Calculated properties

Zn and Si co-doped wurtzite AlN (16.7% and 16.7% of cation sites, respectively), zero stress, one Al32Zn8Si8N48 special quasirandom structure (SQS), single-domain / r²SCAN+rVV10 (remark: not checked against measurements) / elastic constant C11 386 GPa / elastic constant C12 137 GPa / elastic constant C13 107 GPa / elastic constant C33 389 GPa / elastic constant C44 110 GPa
antipolar orthorhombic (Pbca) ZrO2 with Si on 12.5% of the cation sites, with the dopants filling adjacent cation planes in turn, normal to the polar phase's c axis, fully relaxed Zr28Si4O64 supercell / r²SCAN+rVV10 / effective coordination number of Si 4.6 / mean bond length of Si 1.723 Å / effective coordination number of Zr 6.7 / mean bond length of Zr 2.144 Å / effective coordination number of O 2.9 / mean bond length of O 2.044 Å
dissociation of adsorbed TiNI2 into adsorbed TiI2 and adsorbed N on the N/Ti-terminated (100) surface of TiN / harmonic transition-state theory on r²SCAN+rVV10//rev-vdW-DF2 (remark: the same calculation in rev-vdW-DF2 missed its lab check on barriers; a much lower path may exist) / log10 of the forward rate constant in s⁻¹ (200 °C) -25.7 / log10 of the forward rate constant in s⁻¹ (300 °C) -19.0 / log10 of the forward rate constant in s⁻¹ (400 °C) -14.3 / log10 of the backward rate constant in s⁻¹ (300 °C, per site at unit coverages) 7.0
6-fold site of α-AlF3(01-12), 1.92 nm² supercell / r²SCAN+rVV10 / highest occupied level of the slab (relative to vacuum) -10.18 eV / lowest unoccupied level of the slab (relative to vacuum) -3.42 eV
Zn in place of one Ru atom 2.1 Å below the Ru(0001) surface / rev-vdW-DF2 / height of Zn above the clean surface's top atoms -2.09 Å / displacement of Zn from the lattice site 0.03 Å / distance from Zn to the nearest Ru 2.63 Å / Bader charge of Zn 0.32 e / largest displacement of a host atom 0.03 Å
bare CoSi2(111), ending in a Si-Co-Si trilayer, F atom (bonded to Si of the surface) of reacted BF3 (split into BF2 (on Co) and F (on Si)), coverage 0.91 per nm² / RPBE ΔSCF on r²SCAN+rVV10 geometries (remark: its lab check passed, but had no case like this; other products may be lower) / core-level F 1s binding energy (from the Fermi level, calibrated to one measured line) 684.52 eV
Cu in Fm-3m, Ir on Cu's site / RPBE (remark: the same calculation in PBEsol missed its lab check) / isotropic principal value of the elastic dipole (positive if it expands the crystal) 2.3 eV
polar orthorhombic (Pca21) ZrO2 with Sr on 6.25% of the cation sites and compensating vacancies on 3.12% of the O sites, with the dopants filling adjacent cation planes in turn, normal to the polar phase's c axis, stress-free, Zr30Sr2O62 cell, lowest unconstrained path found for polarization reversal in 32 formula units / DFT (PBEsol) (remark: not checked against measurements) / switching barrier 52.2 meV per formula unit
α-cristobalite SiO2(101) with 4.9 single silanols per nm², C atom (in C3H7ClSi; bonded to 2 H, C and Si) of the adsorbed product of the step O-Si(nPr)Cl2* + H → O-Si(nPr)Cl* + HCl (earlier: Si(nPr)Cl3 binds at O-H and loses Cl as HCl), coverage 0.61 per nm² / r²SCAN+rVV10 (remark: the product may have lower forms) / shortest bond length C-H 1.09 Å / longest bond length C-H 1.10 Å / bond length C-C 1.53 Å / bond length C-Si 1.87 Å / height above the adsorbate-free surface's top heavy atom 2.0 Å
formation of SiH3(OH) and SiF(OH)(OSiH3)2 from HF and Si(OH)(OSiH3)3 in aqueous solution, solutes in molecular (undissociated) form, 1 M in pure water, implicit solvation only / ωB97M-V/C-PCM//B3LYP-D4 (remark: checked against only a few measurements) / Gibbs energy of reaction at 25 °C -24.2 kJ/mol
monoclinic ZrO2 in P21/c, no. 14, chlorine replacing oxygen (Cl_O), charge +2, spin 1/2, on the O site with 3 Zr at a mean 2.09 Å, about C1 symmetry, nucleus: Zr with 7 O at 2.06 to 2.30 Å and 1 Cl at 2.95 Å, 2.19 Å from the atom with the most spin / PBEsol on HSE06 geometries (remark: this charge is never the stable one) / quadrupole coupling eQVzz/h of ⁹¹Zr -30.1 MHz / net spin on the atom (in its Voronoi cell) -0.007 electrons
gaseous Si(nPr)4 / PBE0-D3(BJ) / dipole moment 0.00 D / HOMO energy -7.63 eV / calculated HOMO-LUMO gap 7.41 eV / zero-point energy 989.4 kJ/mol / standard entropy at 298 K 581 J/(mol K) / harmonic wavenumber of the strongest infrared band 3113 cm-1
amorphous Al2O3/bixbyite In2O3(001) heterostructure containing a near-interface N_O center with extra H, located in bixbyite-type In2O3 at a distance of 7.2 Å from interface 1 / DFT (r2SCAN) (remark: one site in one model; the passivant doesn't stay bonded at the defect; the same calculation in HSE06 missed its lab check) / transition level above valence band of bixbyite In2O3 (+3/0) 0.43 eV
Mo in Im-3m, no. 229, unsupported 0.63-nm-thick nanosheet with (100) faces, made, 4 atomic layers thick, top surface covered by an ordered fluorine overlayer at 10.1 atoms nm⁻², T = 300 K, current ∥ [001] / DFT (r2SCAN) (remark: not checked against measurements) / ballistic conductance per width (Fermi level shifted by -0.2 eV) 7.70 G₀/nm / ballistic conductance per width (Fermi level shifted by -0.1 eV) 7.09 G₀/nm / ballistic conductance per width (Fermi level shifted by +0.1 eV) 6.65 G₀/nm / ballistic conductance per width (Fermi level shifted by +0.2 eV) 6.56 G₀/nm
amorphous In-Ga-Zn oxide (In:Ga:Zn = 2:2:1), O atom (bonded to 2 In and 1 Ga; 3.47 Å from the defect) at interstitial H (charge -1; as H on metal; nearest metals In at 1.7 Å, In at 3.1 Å, In at 3.2 Å, Ga at 3.4 Å and Ga at 3.5 Å) / HSE06 on r²SCAN geometries (remark: such values missed their lab check; a learned potential made the glass; usually not the lowest form at this charge; includes a lasting rearrangement of the glass) / quadrupole coupling C_Q of ¹⁷O 5.56 MHz
3C polytype of SiC (F-43m) in which boron substitutes for 0.926% of the silicon atoms (4.5×10²⁰ dopants per cm³), periodically repeated neutral dopants, lattice constants fixed at the undoped r2SCAN values, no SOC / LAK on r²SCAN geometries (remark: the same calculation in HSE06 missed its lab check) / calculated change in the band gap on doping (between the host-like band edges) -0.034 eV
single O adatom on a freestanding 1T-PtSe2 monolayer / rev-vdW-DF2 (remark: not checked against measurements) / binding energy of the free neutral atom to the sheet (positive if bound) 3.75 eV
Mn at the Σ7 (321)[-111] symmetric tilt grain boundary in fcc Rh, substituting on the most open Rh site, one solute atom per 0.81 nm² / DFT (r2SCAN) (remark: this method missed its lab check) / segregation energy from a substitutional site in bulk Rh (negative if bound) -0.04 eV
polar orthorhombic HfO2 in Pca21, no. 29, rhenium replacing hafnium (Re_Hf) / r²SCAN with HSE06 band edges (remark: such peaks were too low in GaN) / emission peak if radiative (electron capture at charge +1) 1.63 eV
amorphous In-Ga-Zn-O (In:Ga:Zn = 1:4:1), O atom (bonded to 3 Ga and 1 Zn; 2.29 Å from the defect) at an O vacancy holding one H (charge -1; as H on metal; the missing O was bonded to 3 Ga; nearest metals Ga at 1.8 Å, Ga at 2.0 Å, Ga at 2.3 Å, In at 2.8 Å and Ga at 2.9 Å) / DFT (r2SCAN) (remark: not checked against measurements; a learned potential made the glass; metals trap two of the electrons, and in HSE06 such forms are almost never as stable as charge +1; includes a lasting rearrangement of the glass; without the cell's charged background, about 0.2 eV higher per unit of positive charge; with the core hole its sign may differ) / initial-state O 1s binding-energy shift (relative to its element's mean in the defect-free film) 0.94 eV / initial-state O 1s binding-energy shift (relative to the same atom without the defect) 0.58 eV
gaseous tetraethoxohafnium (Hf(OEt)4), C atom (bonded to 2 H, O and C; one of 4 alike), isolated gas-phase molecule / HSE06 ΔSCF on r²SCAN+rVV10 geometries (remark: its lab check passed, but lacked some of these elements) / core-level C 1s binding energy (from the vacuum level, calibrated to one measured line) 291.86 eV / core-level C 1s binding-energy shift (relative to C bonded to 4 H in gaseous CH4) 1.02 eV
zincblende InP, arsenic replacing indium (As_In), global-minimum configuration found for each charge state / DFT (r2SCAN) / isotropic principal value of the elastic dipole (positive if it expands the crystal) (charge +1, Fermi level at the valence band top) -1.1 eV
TaC in Fm-3m, no. 225, interstitial chlorine (Cl_i) diffusion, at rest Cl takes a site of C and pushes that atom out, under 1 bar of Cl2, as if the solution stayed dilute and no compound formed / RPBE + harmonic transition-state theory on rescaled r²SCAN geometries and vibrations (remark: not checked against measurements; the small cell strains the interstitial, raising its energy; the small cell strains the saddle, raising its energy; a lower path may have been missed) / log10 of the permeability in atoms/(m s) (100 °C) -142.0 / log10 of the permeability in atoms/(m s) (400 °C) -70.9 / log10 of the permeability in atoms/(m s) (800 °C) -37.9
isolated neutral Ne–V atom pair, zero of energy at infinitely separated atoms, lowest electronic state obtained / scalar-relativistic ωB97M-V (remark: not checked against measurements) / interaction energy (0.4 Å apart) 1002.3 eV / interaction energy (0.45 Å apart) 713.7 eV / interaction energy (0.5 Å apart) 512.2 eV / interaction energy (0.6 Å apart) 278.7 eV / interaction energy (0.7 Å apart) 164.5 eV / interaction energy (0.8 Å apart) 104.3 eV
a (001) superlattice of rutile TiO2 and HfO2, 3 and 3 cation planes in turn, stress-free, space group Pm, the ideal rutile cell's axes a ≤ b / DFT (PBEsol) (remark: not checked against measurements; functionals give different space groups; the cell is polar, so this may be a frozen ferroelectric's response; undoped rutile TiO2 comes out much too soft) / ionic polarization from formal charges 10.0 μC/cm²
dissociation of adsorbed AlCl3F into adsorbed AlCl2F and Cl on the Al/Rh-terminated RhAl(110) surface / harmonic transition-state theory on r²SCAN+rVV10//rev-vdW-DF2 (remark: the same calculation in rev-vdW-DF2 missed its lab check on barriers) / log10 of the forward rate constant in s⁻¹ (200 °C) 7.4 / log10 of the forward rate constant in s⁻¹ (300 °C) 8.3 / log10 of the forward rate constant in s⁻¹ (400 °C) 8.9 / log10 of the backward rate constant in s⁻¹ (300 °C, per site at unit coverages) 5.6
polar orthorhombic (Pca21) HfO2 with Y on 6.25% of the cation sites and compensating vacancies on 1.56% of the O sites, with the dopants filling adjacent cation planes in turn, normal to the polar phase's b axis, stress-free, Hf30Y2O63 cell, uniform polarization reversal with the polar and spacer layers swapping roles / DFT (LDA) (remark: not checked against measurements; the band's highest image may be no saddle; another path to the same state is lower) / switching barrier 142.7 meV per formula unit
3C-SiC in F-43m, no. 216, potassium replacing silicon (K_Si), q = +1, S = 2/2, without phonon–carrier scattering, n_def = 1×10²⁰ cm⁻³ / r²SCAN + T-matrix and Boltzmann transport (remark: this method missed its lab check on dopants that give free carriers; the defect's scattering is probably a little low; leaves out scattering by the defect's spin or reorientation; may not be converged in the phonon mesh) / lattice thermal conductivity at 300 K (with only the defect's force-constant change) 211 W/(m K)
gas-phase reaction SiH3(tBu) → SiH2 + isobutane / ωB97M(2)//PBE0-D3(BJ) / reaction enthalpy at 298 K 217.8 kJ/mol
interstitial Rh in amorphous HfSiO4, q = +1, mean over supercells / DFT (r2SCAN) (remark: a learned potential made the glass) / Bader charge of Rh (at the start of migration) 0.73 e / net spin moment (at the start of migration) 2 μB / distance from Rh to its nearest atom (at the start of migration) 2.26 Å / strain energy of the glass (at the start of migration) 0.42 eV
gas-phase dissociation MeNHNH2⁺ → NH2NHCH2 + H⁺, parent molecule: methylhydrazine / ωB97M-V//ωB97X-D3(BJ) (remark: not checked against measurements) / dissociation energy at 0 K 9.87 eV
gas-phase reaction Si(NMe2)3(OAc) → Si(NMe2)3 + OAc / a collision-limit estimate on PBE0-D3(BJ) (remark: not checked against measurements) / log10 of an upper bound on the high-pressure rate constant in s⁻¹ (200 °C) -33.3 / log10 of an upper bound on the high-pressure rate constant in s⁻¹ (300 °C) -23.9 / log10 of an upper bound on the high-pressure rate constant in s⁻¹ (400 °C) -17.3